Simulation summary

ScZr4B4C3 (#156) by r²SCAN => modulus of elasticity in shear 183 GPa, Young's modulus 429 GPa
LaCoSn (#129) by r²SCAN => modulus of elasticity in shear 34 GPa, Young's modulus 85 GPa
NdOs3IrSb12 (#148) by r²SCAN => modulus of elasticity in shear 70 GPa, Young's modulus 174 GPa
DyCu2P2 (#164) by r²SCAN => modulus of elasticity in shear 48 GPa, Young's modulus 125 GPa
Ba2CdTaO6 (#225) by r²SCAN+D3 => modulus of elasticity in shear 62 GPa, Young's modulus 160 GPa
2H-CuAlO2 by r²SCAN+U => modulus of elasticity in shear 83 GPa, Young's modulus 218 GPa
DySBr (Pmmn) by r²SCAN+rVV10 => modulus of elasticity in shear 18 GPa, Young's modulus 44 GPa
PbS2 (#205) by r²SCAN+rVV10 => modulus of elasticity in shear 9 GPa, Young's modulus 24 GPa
(OF2)(PF5) (#2) by r²SCAN+rVV10 => modulus of elasticity in shear 5 GPa, Young's modulus 13 GPa
AgGaAl2Sb2Te2 (#115) by r²SCAN+rVV10 => modulus of elasticity in shear 23 GPa, Young's modulus 59 GPa
TeO2 (#164) by r²SCAN => modulus of elasticity in shear 23 GPa, Young's modulus 58 GPa; vs lab value: TeO2 (amorphous): Young's modulus = 50.7 GPa (298 K, ultrasonic); TeO2 (tetragonal, P41212): shear modulus = 18.99 GPa (298 K, Hill average from single-crystal constants, ultrasonic pulse)
NdPtSe3 (#63) by r²SCAN => modulus of elasticity in shear 36 GPa, Young's modulus 95 GPa
MgIr2Ga2 (P-3m1) by r²SCAN+rVV10 => modulus of elasticity in shear 24 GPa, Young's modulus 67 GPa
LiMgTa2S4Cl (#188) by r²SCAN => modulus of elasticity in shear 52 GPa, Young's modulus 128 GPa
BePo (P63mc) by r²SCAN => modulus of elasticity in shear 34 GPa, Young's modulus 84 GPa
In3SbSe2 (#139) by r²SCAN+rVV10 => modulus of elasticity in shear 29 GPa, Young's modulus 75 GPa